Compound & Space group & System & Theory & Result \\
\hline
monoclinic LuBrI₂ & P2₁/m & biaxial ε∥ = +0.75%, (010) plane & r2SCAN+D3(BJ) & largest I–ligand distance in the first coordination shell 3.027 Å; strain perpendicular to the (010) plane -0.143 % \\
CoTeI & Pmmn & +1.6% uniaxial strain along [100] & r2SCAN+rVV10 & largest I–ligand distance in the first coordination shell 2.602 Å; mean ε_trans -0.505 % \\
MoOBr2I2 & C2/m & +1.5% biaxial strain in the (001) plane & r2SCAN+rVV10 & largest I–ligand distance in the first coordination shell 2.710 Å; strain perpendicular to the (001) plane -0.625 % \\
orthorhombic LaIBr₂ & Cmc2₁ & ε_[100] = -1%, uniaxial & r2SCAN+D3(BJ) & largest I–ligand distance in the first coordination shell 3.390 Å; mean ε_trans 0.323 % \\
monoclinic KSnFI₂ & P2₁/m & biaxial ε∥ = -1.5%, (001) plane & r2SCAN+D3(BJ) & largest I–ligand distance in the first coordination shell 3.169 Å; strain perpendicular to the (001) plane 1.448 % \\
orthorhombic LaBrI₂ & Cmcm & biaxial ε∥ = -3%, (010) plane & HSE06+D3 & largest I–ligand distance in the first coordination shell 3.329 Å; strain perpendicular to the (010) plane 1.710 % \\
monoclinic IBr & P2₁/c & under 3 GPa & rVV10 & largest I–ligand distance in the first coordination shell 2.962 Å; volume change -12.65 % \\
monoclinic Sr₂SnI₆ & C2/m & biaxial ε∥ = +1.5%, (001) plane & r2SCAN+D3(BJ) & largest I–ligand distance in the first coordination shell 3.297 Å; strain perpendicular to the (001) plane -1.162 % \\